Calculated properties

Q: What does RPBE//rev-vdW-DF2 give for adsorbed CH3CH(CH2)CH3 on Al/Rh-terminated RhAl(110) (remark: the same calculation in rev-vdW-DF2 missed its lab check)?
A: The formation energy with CH4(g) and H2(g) as reference states is 3.58 eV.

Task: estimate the optB88-vdW//rev-vdW-DF2 result for COH* → OH* + C* on W(110) (remark: not checked against measurements).
Answer: energy of reaction with all species adsorbed separately -1.24 eV

Q: What does rev-vdW-DF2 give for the reaction (Cp)* → cyclo[CCHCHCHCH]* + H* on Ni(111) (remark: not checked against measurements)?
A: The energy of reaction with all species adsorbed separately is 0.67 eV.

Task: estimate the HSE06-D3(BJ)//r2SCAN+rVV10 result for the reaction toluidine → toluidine* (which only swaps a proton with the surface; toluidine = p-toluidine) on amorphous HfO2 with 6.7 OH/nm² (simulation cell cross-section 1.19 nm²) (remark: not checked against measurements; one patch of a glass that a learned potential made; other bonds change too; the step only swaps a proton, and leaves the molecule whole).
Answer: ΔE_rxn (separated reactants → adsorbed products) -1.70 eV

Task: estimate the HSE06+D3(BJ)//r2SCAN+rVV10 result for a 6-atom In cluster on Si(100)-(2×1):H with one H on each dimer atom (lowest total energy among the structures sampled, no cluster-surface reaction) (remark: the same calculation in r2SCAN+rVV10 missed its lab check; a larger cell may hold a lower, longer shape; rests on an intact structure that is metastable against reacting with the surface).
Answer: Eb = (E_slab + n E_atom − E_cluster/slab)/n 1.83 eV and fragmentation energy into adsorbed clusters of 4 and 2 atoms 1.34 eV

Task: estimate the ωB97X-D3(BJ) result for gaseous IrH3(CO)3.
Answer: permanent electric dipole moment (μ) 1.69 D

Q: What does PBE0-D3(BJ)//ωB97X-D3(BJ) give for the gas-phase dissociative electron attachment e⁻ + nacnac → CH3NC(CH3)CHC(CH3)N⁻ + CH3 (parent molecule: the neutral radical of the N,N'-dimethyl-2,4-pentanediiminato ligand) (remark: not checked against measurements)?
A: The minimum energy thermochemically required for the reaction at 0 K is 1.19 eV.

Q: What does LDA give for Gd-doped monoclinic ZrO2 (P21/c) with Gd on 6.25% of cation sites and charge-compensating vacancies on 1.56% of O sites (+3% biaxial strain relative to the polar phase's (001) plane, lowest-energy orientation for this phase, one Zr30Gd2O63 SQS cell) (remark: not checked against measurements)?
A: The tr(ε^S)/3 (static, relative) is 19.5, the low-frequency clamped dielectric constant normal to the film, long and twofold axes in-plane is 21.3, the mean high-frequency relative permittivity is 5.18, the minimum principal value of the static relative permittivity tensor at fixed strain is 16.9, the middle principal static relative permittivity at fixed strain is 20.2 and the highest principal static k value at fixed strain is 21.4.

Task: estimate the HSE06 result for an adatom of H on free-standing monolayer h-BN (remark: such values missed their lab check).
Answer: ε(+1/0) − Ev 2.53 eV, (+1/0) transition level referenced to vacuum -4.04 eV, ε(0/-1) − Ev 2.98 eV and (0/-1) transition level referenced to vacuum -3.59 eV

Task: estimate the ωB97X-D3(BJ) result for gaseous WCl3(NH2)⁺ (doublet, cation of: amidotrichlorotungsten).
Answer: net atomic charge of tungsten in the Hirshfeld scheme 0.71 e, minimum Hirshfeld charge on a single Cl atom 0.04 e, most positive chlorine Hirshfeld atomic charge 0.05 e, net Hirshfeld charge on the amido (NH2) group 0.15 e, Hirshfeld spin on W 0.76 and lowest Hirshfeld spin population among the chlorine atoms 0.05

Q: What does binary-encounter-Bethe (BEB) theory on Hartree-Fock orbitals with an ωB97M-V threshold give for gaseous S2F2 (name: disulfur difluoride) (remark: not checked against measurements)?
A: The total electron ionization cross section at 100 eV is 7.52 Å², the total electron ionization cross section at 200 eV is 6.36 Å², the total electron ionization cross section at 500 eV is 3.93 Å² and the total electron ionization cross section at 1000 eV is 2.44 Å².

Q: What does HSE06 on r2SCAN geometries give for an In atom (bonded to 5 O; 2.76 Å from the defect) at an O vacancy holding two H (charge 0; as two H on metals; the missing O was bonded to 1 In and 3 Ga; nearest metals Ga at 2.1 Å, Ga at 2.1 Å, In at 2.3 Å, Ga at 2.8 Å and In at 3.5 Å) in amorphous In-Ga-O with In:Ga = 1:5 (remark: such values missed their lab check, which had only other elements; a learned potential made the glass)?
A: The ¹¹⁵In quadrupolar coupling constant C_Q is -146 MHz.